Calculated properties

Within r2SCAN+rVV10, the (110) surface of Ca2NiCuSn4 (space group Amm2) (7.8 Å film) (remark: doubtful: it includes the strain energy of another functional's geometry) is found to have a surface energy of 0.97 J/m².

Ti<sub>4</sub>CuSi<sub>4</sub> (space group C2/m, #12) was studied in r2SCAN, where its density of states within about 0.4 eV of the Fermi level equals 0.448 states/eV per atom.

Within r2SCAN, a neutral Ga vacancy defect (next to 3 As and 1 Sb) in Ga<sub>6</sub>P<sub>2</sub>AsSb<sub>3</sub> (space group P3m1, #156) (supercell of 36 atoms) (remark: doubtful: the moment doesn't fit the electron count, so bands are partly filled on this k-mesh) is found to have a net spin moment of the cell of 0.603 μB and a largest spin moment on one atom of 0.085 μB.

Al substituting for Mg in Ba2MgAg2 (space group P4/mbm) (1 in 6) was studied in r2SCAN, where its lattice constant a equals 8.541 Å, its lattice constant c equals 4.577 Å, its mean distance from the doped site to its 4 nearest neighbours equals 3.437 Å and its change in volume per atom equals -1.055 %.